DFT results

Calculations on a (110)-oriented surface of AgAlO$_{2}$ (silver aluminate) (space group I-42d, no. 122) (d$_{slab}$ = 7.0 Å) with DFT-PBEsol yield a surface energy per unit area of 1.36 J/m2.
Calculations on a (100)-oriented surface of Nb$_{6}$VPt (space group I4/mmm, no. 139) (d$_{slab}$ = 9.1 Å) with DFT-r2SCAN yield a surface energy per unit area of 2.29 J/m2.
Calculations on the (11-20) surface of YAgAl (space group P-6m2) (9.1 Å film) with MACE-MPA-0 (machine-learned potential) (remark: doubtful: the cells may differ in a second way, such as a distortion that only some of them made, so their differences needn't come from the stated change) yield a surface energy per unit area of 1.07 J/m2.
With PET-OMAD-S (machine-learned potential), we obtain for a (101)-oriented surface of RuCuAl$_{4}$ (space group P4/nbm, no. 125) (d$_{slab}$ = 11.7 Å) a surface energy per unit area of 1.51 J/m2.
Calculations on a (110)-oriented surface of B2 LuCd (d$_{slab}$ = 10.2 Å) with DFT-r2SCAN yield a surface energy per unit area of 1.17 J/m2.
Calculations on the (110) surface of AuAgSb (space group F-43m) (18.2 Å film) with PET-MAD-S 1.6 (machine-learned potential) yield a surface energy per unit area of 0.49 J/m2.
Calculations on a (010)-oriented surface of NbVSb$_{4}$ (space group Cm, no. 8) (d$_{slab}$ = 5.4 Å) with DFT-HSE06 (remark: doubtful: it includes the strain energy of another functional's geometry) yield a surface energy per unit area of 1.21 J/m2.
Calculations on a (110)-oriented surface of TiNb$_{2}$CN$_{2}$ (space group I4/mmm, no. 139) (d$_{slab}$ = 6.5 Å) with HISS (remark: doubtful: it includes the strain energy of another functional's geometry) yield a surface energy per unit area of 1.70 J/m2.
With DFT-HSE06, we obtain for a (110)-oriented surface of Pd$_{3}$CuGa$_{2}$ (space group P4/mmm, no. 123) (d$_{slab}$ = 8.9 Å) (remark: doubtful: it includes the strain energy of another functional's geometry) a surface energy per unit area of 1.03 J/m2.
With SevenNet-0 (machine-learned potential), we obtain for a (10-10)-oriented surface of CaNi$_{2}$ (space group P6$_{3}$/mmc, no. 194) (d$_{slab}$ = 13.0 Å) a surface energy per unit area of 0.81 J/m2.
With PET-OMat-S (machine-learned potential), we obtain for the (010) surface of Ni2AuAgSn4 (space group C2/m) (6.1 Å film) a surface energy per unit area of 0.79 J/m2.
Calculations on the (10-10) surface of PdNi2Au3Sn6 (space group P-3m1) (7.1 Å film) with DFT-PBEsol yield a surface energy per unit area of 0.97 J/m2.
With SG4, we obtain for the (100) surface of NbRh (space group Pmma) (6.8 Å film) (remark: doubtful: it includes the strain energy of another functional's geometry) a surface energy per unit area of 2.57 J/m2.
Calculations on the (0001) surface of Ca3Sn (space group P63/mmc) (5.6 Å film) with DFT-PBEsol yield a surface energy per unit area of 0.74 J/m2.
Calculations on a (11-20)-oriented surface of RbCrVCl$_{6}$ (space group P312, no. 149) (d$_{slab}$ = 6.2 Å) with DFT (LDA) (remark: doubtful: it includes the strain energy of another functional's geometry) yield a surface energy per unit area of 0.38 J/m2.
With DFT-r2SCAN, we obtain for the (100) surface of Ti3Zr2C2N3 (space group C2/m) (9.0 Å film) a surface energy per unit area of 3.72 J/m2.
With PET-OMat-S (machine-learned potential), we obtain for the (100) surface of Ni4ZnAl (space group C2/m) (15.3 Å film) a surface energy per unit area of 2.11 J/m2.
Calculations on a (001)-oriented surface of BaSr$_{2}$Pd (space group Cmcm, no. 63) (d$_{slab}$ = 5.2 Å) with r2SCAN+SOC yield a surface energy per unit area of 0.39 J/m2.
Calculations on the (110) surface of Ca2LaIr (space group Pnma) (8.9 Å film) with DFT-HSE06 (remark: doubtful: it includes the strain energy of another functional's geometry) yield a surface energy per unit area of 0.58 J/m2.
Calculations on a (11-20)-oriented surface of Zr$_{3}$N$_{2}$ (space group R3m, no. 160) (d$_{slab}$ = 6.4 Å) with DFT-r2SCAN yield a surface energy per unit area of 2.21 J/m2.
Calculations on a (11-20)-oriented surface of BaIr (space group R-3m, no. 166) (d$_{slab}$ = 4.4 Å) with DFT-r2SCAN yield a surface energy per unit area of 0.73 J/m2.
Calculations on a (11-20)-oriented surface of InAl$_{3}$BAs$_{5}$ (space group R3m, no. 160) (d$_{slab}$ = 7.9 Å) with PET-OMAD-S (machine-learned potential) yield a surface energy per unit area of 0.53 J/m2.
With DFT (LDA), we obtain for a (1 0 0)-oriented SrCrMn2F8 surface (space group No. 65) (t_film = 10.5 Å) (remark: not the ground state; doubtful: it includes the strain energy of another functional's geometry) a surface energy per unit area of 0.52 J/m2.
With TM, we obtain for a (001)-oriented surface of KInS (space group Cmcm, no. 63) (d$_{slab}$ = 12.0 Å) (remark: doubtful: it includes the strain energy of another functional's geometry) a surface energy per unit area of 0.26 J/m2.